Computed values

| Compound | Space group | Functional | Remark | Result |
|---|---|---|---|---|
| tetragonal LiFe5 | P4/mmm, #123 | HSEsol | - | density of states N(E) averaged over approximately EF ± 0.2 eV 0.501 states/eV per atom; spin polarization ratio near the Fermi energy -55.29 %; maximum local spin moment 3.155 μB |
| tetragonal Mo5W2Nb | I4/mmm, #139 | DFT (PBEsol) | - | density of states N(E) averaged over approximately EF ± 0.2 eV 0.526 states/eV per atom; GH 116.2 GPa; aggregate Young's modulus Y (VRH) 306.3 GPa; c11 484.3 GPa; c12 175.8 GPa; c13 177.9 GPa |
| orthorhombic PbNb5 | Cmmm, #65 | hybrid DFT (HSE06) | - | density of states N(E) averaged over approximately EF ± 0.2 eV 0.613 states/eV per atom |
| orthorhombic RuCoMn2Y2Ge4 | C222, #21 | DFT (PBEsol) | - | density of states N(E) averaged over approximately EF ± 0.2 eV 0.625 states/eV per atom; spin polarization ratio near the Fermi energy -8.20 %; GH 64.91 GPa; aggregate Young's modulus Y (VRH) 167.4 GPa; maximum local spin moment 2.589 μB; ν_VRH 0.289 |
| monoclinic Pt5Ge | C2/m, #12 | HSE03 | - | density of states N(E) averaged over approximately EF ± 0.2 eV 0.662 states/eV per atom |
| tetragonal Ga3NiLa | I4mm, #107 | LAK | - | density of states N(E) averaged over approximately EF ± 0.2 eV 0.470 states/eV per atom |
| Co2GaBiO6 | R3 | DFT (r2SCAN) | not the ground state | density of states N(E) averaged over approximately EF ± 0.2 eV 0.355 states/eV per atom; spin polarization ratio near the Fermi energy 9.83 %; maximum local spin moment 2.663 μB |
| rhombohedral PtMg2Sr | R3m, #160 | DFT (r2SCAN) | - | density of states N(E) averaged over approximately EF ± 0.2 eV 0.533 states/eV per atom; average Fermi velocity 6.020 10⁵ m/s; direction-averaged Drude plasma frequency 4.966 eV; free-carrier plasma energy in the ab plane 5.425 eV; c-axis Drude plasma frequency 3.890 eV; (ρλ)_avg over directions 14.60 10⁻¹⁶ Ω m² |